Within DFT (r2SCAN), orthorhombic Eu3GaO6 (Cmc21) is found to have a hole mass (along a) of 2.5 m_e, a hole mass (along b) of 7.5 m_e and a hole mass (along c) of 11 m_e.
monoclinic Al2GeMo3Si3 (C2) was studied in DFT (r2SCAN), where its interband ε2 (3 eV) equals 19 and its interband ε2 (5 eV) equals 20.
Within r2SCAN+rVV10, monoclinic MnPt2Te6 (C2/m) is found to have an elastic constant (C46) of 6.1 GPa.
Within DFT (r2SCAN), hexagonal NiGaCm3S7 (P63) is found to have a field gradient Vzz (Ni) of 1.40 ×10²¹ V/m², a field gradient's asymmetry (Ni) of 0.01, a quadrupole coupling size (Ni) of 5.47 MHz, a highest NQR line (Ni) of 2.74 MHz, a field gradient Vzz (Ga) of -0.121 ×10²¹ V/m² and a field gradient's asymmetry (Ga) of 0.29.
tetragonal Ge3La2Ni4Sn (P-4m2) was studied in DFT (r2SCAN), where its field gradient Vzz (La) equals 5.19 ×10²¹ V/m², its field gradient's asymmetry (La) equals 0.32, its quadrupole coupling size (La) equals 25.9 MHz, its highest NQR line (La) equals 5.48 MHz, its field gradient Vzz (Sn) equals -17.5 ×10²¹ V/m² and its field gradient's asymmetry (Sn) equals 0.00.
monoclinic EuO8RbS2 (C2/c) was studied in DFT (r2SCAN), where its effective density of valence states at 300 K equals 9.7e+20 per cm³, its distance to the next valence band of its spin equals 0.00 eV and its distance to the valence top of the other spin equals 0.05 eV.
monoclinic Co2PdSe12Sn4 (C2/m) was studied in r2SCAN+rVV10, where its energy above hull equals 118 meV/atom, its cohesive energy equals 3.50 eV/atom, its density equals 5.88 g/cm³ and its formation energy with spin-orbit coupling equals -0.301 eV/atom.
triclinic FeMo2Te4 (P1) was studied in r2SCAN+rVV10, where its elastic constant (C11) equals 102 GPa, its elastic constant (C12) equals 14.0 GPa, its elastic constant (C13) equals 13.6 GPa, its elastic constant (C22) equals 92.7 GPa, its elastic constant (C23) equals 11.2 GPa and its elastic constant (C33) equals 98.4 GPa.
trigonal Cl6PaPb (P-31c) was studied in r2SCAN+rVV10, where its electron density of states mass equals 5.5 m_e, its effective density of conduction states at 300 K equals 3.3e+20 per cm³, its distance to the next conduction band of its spin equals 0.00 eV, its distance to the conduction bottom of the other spin equals 0.38 eV, its hole density of states mass equals 26 m_e and its effective density of valence states at 300 K equals 3.4e+21 per cm³.
LaCuIn2 (I4/mmm) was studied in DFT (r2SCAN), where its resistivity times mean free path along worst axis equals 25.7 ×10⁻¹⁶ Ω m².
Within DFT (r2SCAN), tetragonal Al2GeSc (P4/mmm) is found to have an electrons per atom (filled shells, Ge 4p) of 2.8 and a band centre from the Fermi level (filled shells, Ge 4p) of -3.83 eV.
tetragonal Al8Cu4Th (I4/mmm) was studied in DFT (r2SCAN), where its resistivity times mean free path along worst axis equals 16.9 ×10⁻¹⁶ Ω m².
Within DFT (r2SCAN), tetragonal MgPd9Sb2 (P4/mmm) is found to have a field gradient Vzz (Mg) of 0.30 ×10²¹ V/m², a field gradient's asymmetry (Mg) of 0.00, a quadrupole coupling size (Mg) of 1.43 MHz, a highest NQR line (Mg) of 0.430 MHz, a field gradient Vzz (Sb) of 0.50 ×10²¹ V/m² and a field gradient's asymmetry (Sb) of 0.00.
Hg2NbBr5 (I4mm) was studied in r2SCAN+rVV10, where its net magnetic moment equals 0.00 μB per atom.
Within r2SCAN+rVV10, Rb2CdSnBr6 (R-3) is found to have a field gradient Vzz (Rb) of 1.99 ×10²¹ V/m², a field gradient's asymmetry (Rb) of 0.00, a quadrupole coupling size (Rb) of 6.43 MHz, a highest NQR line (Rb) of 3.21 MHz, a field gradient Vzz (Cd) of 0.93 ×10²¹ V/m² and a field gradient's asymmetry (Cd) of 0.00.
Na3ScPu2Se6 (C2/m) was studied in r2SCAN+rVV10, where its mean electron effective mass equals 17.00 electron masses.
Within DFT (r2SCAN), orthorhombic AuLaY2 (Pnma) is found to have a mean Bader basin volume (La) of 30.6 Å³, a mean Bader basin volume (Y) of 26.4 Å³ and a mean Bader basin volume (Au) of 39.9 Å³.
tetragonal BrCl3GeTl2 (I4mm) was studied in hybrid DFT (HSE06), where its computed band gap equals 1.94 eV.
monoclinic OSeTe (P21/m) was studied in r2SCAN+rVV10, where its electrons per atom (filled shells, O 2p) equals 4.9 and its band centre from the valence band top (filled shells, O 2p) equals -3.89 eV.
cubic FeRhTi2 (Fm-3m) was studied in DFT (r2SCAN), where its nearest neighbours (Ti–Fe) equals 2.64 Å and its nearest neighbours (Ti–Rh) equals 2.64 Å.
monoclinic copper chromate (CuCrO4) (C2/c) was studied in DFT (r2SCAN), where its mean electron effective mass equals 5.60 electron masses.
hexagonal AgAs2CuSr2 (P-6m2) was studied in r2SCAN shifted to the HSE06 gap, where its refractive index at long wavelengths equals 3.43, its electronic permittivity equals 11.8, its refractive index at 589 nm equals 3.85, its birefringence at long wavelengths equals 0.734, its birefringence at 589 nm equals 0.478 and its onset of direct absorption at 1 per μm equals 0.60 eV.
Within DFT (r2SCAN), monoclinic C2La6NSe3 (C2/m) is found to have an electrons per atom (filled shells, La 5d) of 1.7, a band centre from the Fermi level (filled shells, La 5d) of -2.44 eV, an electrons per atom (filled shells, La 4f) of 0.2, a band centre from the Fermi level (filled shells, La 4f) of -2.05 eV, an electrons per atom (filled shells, C 2p) of 3.2 and a band centre from the Fermi level (filled shells, C 2p) of -1.27 eV.
Within r2SCAN+rVV10, tetragonal Cs4I5K (I4/mmm) is found to have an energy above hull of 47 meV/atom, a cohesive energy of 2.86 eV/atom, a density of 3.70 g/cm³ and a formation energy with spin-orbit coupling of -1.720 eV/atom.